First-principles data

optB88-vdW on rev-vdW-DF2 geometries gives an ordered monolayer of the amine C18H39N (R-NH2 → RNH2*, R = octadecyl) on bare tetragonal SrTiO3(001), SrO-ended (3.3 molecules per nm², 1 per cell) (remark: not checked against measurements) an average reaction energy per adsorbate (uncoated surface and gas as reference, negative = favourable) of -2.84 eV.
r2SCAN gives tetragonal (P42/nmc) HfO2 with Ho on 12.5% of the cation sites and compensating vacancies on 3.12% of the O sites (stress-free, one quasi-random Hf28Ho4O62 cell) (remark: the same calculation in r2SCAN+rVV10 missed its lab check; the tetragonal cell is distorted, and is tetragonal only on average) an E − E_Pca2_1 of -2.8 meV per formula unit.